Calculated properties

With GFN1-xTB (tight binding), we obtain for Sb at the Sn position in SnSi3Ge4 (space group P-43m) (1 in every 4 substituted) a computed E_gap (HOMO-LUMO) of 0.000 eV.
Calculations on Mg at the Al position (site 3 of 5) in GaAl5P4Sb2 (space group Cm) (x_Mg = 20%) with HSEsol yield a computed E_gap (HOMO-LUMO) of 0.000 eV.
Calculations on In8Te3Se3S2 (space group P3m1) with LDA yield a computed E_gap (HOMO-LUMO) of 0.039 eV.
Calculations on Na2MgPb (space group P63/mmc) with PBE yield a computed E_gap (HOMO-LUMO) of 0.000 eV.
Calculations on the neutral Te vacancy (site 2 of 3) in Ga8Te3Se3S2 (space group Pm) (32-atom supercell) with LDA yield a computed E_gap (HOMO-LUMO) of 0.138 eV.
Calculations on the neutral Se vacancy (site 3 of 3) in nevskite (bismuth monoselenide) (space group P-3m1) (36-atom supercell) with optB88-vdW yield a computed E_gap (HOMO-LUMO) of 0.017 eV.
Calculations on Cd at the In position in InGaAsSb (space group Pmm2) (12.5% Cd doping, -1.5% biaxial strain in the (001) plane ({001} in the parent tetragonal cell)) with PBEsol yield a computed E_gap (HOMO-LUMO) of 0.000 eV.
With B3LYP, we obtain for Re at the Nb position in sulvanite-type copper niobium selenide (1 in every 4 substituted) a computed E_gap (HOMO-LUMO) of 1.628 eV, a net magnetic moment of the simulation cell (spin only) of 2 μB and a largest on-site spin moment of 1.306 μB.